MnFe4Co3 in Pm, -1% uniaxial strain along [001]; DFT (PBE); net magnetic moment μ 2.2 Bohr magnetons per atom
CaI2, sheet; HSE06 hybrid DFT; computed lowest direct bandgap 5.684 eV
trigonal InBN2 in P3m1, No. 156; DFT (PBE); min. optical phonon freq. at Γ (imag. as negative) -131.0 cm⁻¹
CoFe2O4 in Fd-3m; DFT (PBEsol); density of states within about 0.4 eV of the Fermi energy 0.809 states/eV per atom; spin polarization around the Fermi energy -91.66 %; highest spin moment of any atom 2.193 μB
rhombohedral Al2AsSb in R3m, No. 160; PBEsol+D3(BJ); elastic stiffness constant C13 35.22 GPa; elastic stiffness constant C33 124.9 GPa; elastic stiffness constant C44 28.80 GPa
trigonal Ge2InSbTe5 in P3m1, No. 156, +1.6% uniaxial strain along [1-100], other dimensions held; r²SCAN+rVV10; density of states within about 0.2 eV of the Fermi energy 0.269 states/eV per atom; strain energy 1.574 meV per atom; uniaxial normal stress (compression negative) 1.086 GPa
rhombohedral ScGaAlInO6 in R3, No. 146; DFT-LDA; atomic volume 10 Å³/atom
monoclinic Cd3ZnTe4 in Cm, No. 8, -3% biaxial strain in the (001) plane; bond-order (force field); atomic volume 31 Å³/atom
berndtite (SnS2) in P-3m1, No. 164, -2.4% biaxial strain in the (0001) plane, other dimensions held; PBE+D3(BJ); mean nearest-neighbor separation 2.557 angstrom; shortest bond length from S to its first coordination sphere 2.557 angstrom; distance from sulfur to the furthest atom in its first coordination sphere 2.557 angstrom
I-AuBr in I41/amd, No. 141, +3.6% shear strain between [001] and [100]; PET-MAD-S 1.6+D3(BJ) (machine-learned potential); strain energy 0.144 meV per atom; τ_shear 0.039 GPa
tetragonal Sr2IrO4 in I4/mmm, No. 139; LDA+U; density of states within about 0.2 eV of the Fermi energy 0.514 states/eV per atom
monoclinic NbCl2Br2 in Cm, No. 8, at 1.5 GPa; PET-OMat-S+D3(BJ) (machine-learned potential); atomic volume 25 Å³/atom
rhombohedral LaScO3 in R-3c, No. 167, at 2 GPa; DFT (PBE); hole conductivity effective mass (directional harmonic mean) 0.833 m_e
tetragonal CeMgBiSb in P4/nmm, No. 129; PET-OMat-S (machine-learned potential); min. optical phonon freq. at Γ (imag. as negative) 51.20 cm⁻¹
monoclinic Y2Sc2AlN5 in C2/m, No. 12; DFT (PBEsol); formation energy from the elements -1.7 eV per atom
LiYZn6P5 in I4mm, at 1 GPa; PBE+D3(BJ); relative volume change -1.982 %